Computed values

interstitial oxygen near the 4H-SiC(1-100)/SiO2 interface, host a-SiO2, depth from interface 2: 0.1 Å, bonded neighbors: 3 Si at q = +2, 2 Si at q = -2 / r2SCAN meta-GGA (remark: one site in one model; a metastable level in HSE06; its rebonding leaves an atom further out short of a bond; its depth differs with its charge; the same calculation in HSE06 missed its lab check) / -1/-2 trap level above the valence band edge of 4H-SiC 2.41 eV